* orthorhombic ordered Sn0.5Ge0.5O2 (space group Cmmm, no. 65): DD-r2SCANH calculated band-gap energy 4.0 eV
* orthorhombic CoMo2Ta6W3 (space group Immm, no. 71): mTASK calculated band-gap energy 0.0 eV
* Mg2CdO3 (space group Cc): HISS calculated band-gap energy 4.1 eV
* monoclinic LaS3Y(100) slab (space group P21/m, no. 11), film thickness 15.6 Å: HSE06 hybrid DFT calculated band-gap energy 2.0 eV
* monoclinic B2Ba2CdO6(100) slab (space group C2/m, no. 12), film thickness 4.2 Å: GGA-PBEsol calculated band-gap energy 2.2 eV
* Sc3Zr (space group P4/mmm), (110) surface, 9.0 Å film: HSE06 hybrid DFT calculated band-gap energy 0.0 eV
* Mg5Y (space group R32), (10-10) surface, 8.0 Å film: HSE06 hybrid DFT calculated band-gap energy 0.0 eV
* tetragonal Co4Ge4Sn2Y (space group I-42m, no. 121): HSE06 hybrid DFT calculated band-gap energy 0.0 eV
* cubic F6PdTl2(110) slab (space group Fm-3m, no. 225), film thickness 6.0 Å: HSE03 calculated band-gap energy 3.7 eV
* tetragonal C4Ta3Ti (space group I4/mmm, no. 139): GGA-PBEsol calculated band-gap energy 0.0 eV
* tetragonal Ag2BGaS4(100) slab (space group I-4, no. 82), film thickness 5.5 Å: HSE06 hybrid DFT calculated band-gap energy 2.6 eV
* monoclinic O4SiSr2(110) slab (space group P21/m, no. 11), film thickness 7.7 Å: r2SCAN meta-GGA calculated band-gap energy 3.2 eV
* tetragonal CSi7(100) slab (space group I-42m, no. 121), film thickness 5.2 Å: r2SCAN meta-GGA calculated band-gap energy 0.2 eV
* Y6IrRhO14 (space group C2): mBEEF calculated band-gap energy 0.0 eV
* PdAg4Sn, (100) film, about 9 Å thick (on the ordered crystal's own axes), with Cu for the outermost Ag: GGA-PBEsol calculated band-gap energy 0.0 eV
* HfScZnAl3 (space group R3m): LAK calculated band-gap energy 0.0 eV
* orthorhombic HfSbTe (space group Immm, no. 71): GGA-PBEsol calculated band-gap energy 0.0 eV
* orthorhombic AuBr5CuIRb2 (space group Fmm2, no. 42): GGA-PBEsol calculated band-gap energy 0.4 eV
* tetragonal PtRh2 (space group I4/mmm, no. 139): r2SCAN meta-GGA calculated band-gap energy 0.0 eV
* trigonal F6Na2Ti (space group P-31m, no. 162): GGA-PBEsol calculated band-gap energy 4.9 eV
* laurionite-type HIOSr(010) slab, film thickness 6.3 Å: HSE12+SOC calculated band-gap energy 4.3 eV
* HfTiNi2Si2 (space group Pmn21), (100) surface, 3.7 Å film: GGA-PBEsol calculated band-gap energy 0.0 eV
* YZrBi (space group I4/mmm), (100) surface, 6.4 Å film: HSE06 hybrid DFT calculated band-gap energy 0.0 eV
* YRh2Bi2 (space group Pmmn), (010) surface, 4.7 Å film: rev-vdW-DF2 calculated band-gap energy 0.0 eV